Calculated properties

Compound & Space group & Case & Method & Remark & Bulk modulus B_0 [GPa] & experiment \\
\hline
AgNi₂InSb & P3m1, trigonal & - & PBEsol & - & 122 & - \\
Cd₃Zn₂Se₅ & I-4m2, tetragonal & - & PBEsol & - & 57 & - \\
Nb₇Ru & I4/mmm, tetragonal & - & PBEsol & - & 203 & - \\
HgInPTe & R3m, rhombohedral & - & r2SCAN & - & 52 & - \\
Mg₂Hg₂BeZn₃S₈ & Pm, monoclinic & - & PET-OMAD-S (machine-learned potential) & - & 65 & - \\
RbAgF₆ & R-3, rhombohedral & - & PBEsol & - & 15 & - \\
Sc₄RhAu₂Ga & R-3m, rhombohedral & - & MACE-MPA-0 (machine-learned potential) & - & 86 & - \\
C50H48N6S2 & P-1 & - & rVV10 & - & 11 & - \\
LaNa₃Se₃ & R-3, rhombohedral & - & PET-OMAD-S (machine-learned potential) & - & 29 & - \\
Li₃BiO₄ & I-43m, cubic & - & SevenNet-0 (machine-learned potential) & - & 77 & - \\
C15 ZrCo2 & Fd-3m & - & EAM (force field) & - & 162 & bulk modulus = 153 GPa \\
MgMn₂B₂ & I4/mmm, tetragonal & - & r2SCAN & doubtful: it relaxed to a cell whose proportions differ from the given one's by over 8% & 165 & - \\
CoPd2Pt4 & R3m & - & MACE-MPA-0 (machine-learned potential) & - & 219 & - \\
LiLa₂TaO₆ & P2₁/c, monoclinic & - & PBEsol & - & 103 & - \\
TaRuGe & P-6m2, hexagonal & - & r2SCAN & - & 237 & - \\
RbRhS₂ & R3m, rhombohedral & constrained to the CsRhS₂ lattice & BEEF-vdW & - & 44 & - \\
BaSrLi₂S₂F₂ & P4mm, tetragonal & - & vdW-DF2 & - & 47 & - \\
Rb₂Ge₃Te₅ & C2/m, monoclinic & - & PBEsol & - & 19 & - \\
Ba₂CdO₃ & I4/mmm, tetragonal & constrained to the Sr₂CdO₃ lattice & PBEsol & - & 144 & - \\
FePtZnCu & I-4m2, tetragonal & - & MACE-MPA-0 (machine-learned potential) & - & 165 & - \\
Rh5Cu3 & Cmmm & - & HSE06 & - & 214 & - \\
PtMoS4 & C2/m & - & rev-vdW-DF2 & - & 54 & - \\
WRu₈ & I4/mmm, tetragonal & - & r2SCAN & - & 331 & - \\
Ba2Sc2S5 & Ima2 & - & PET-OMAD-S (machine-learned potential) & - & 52 & - \\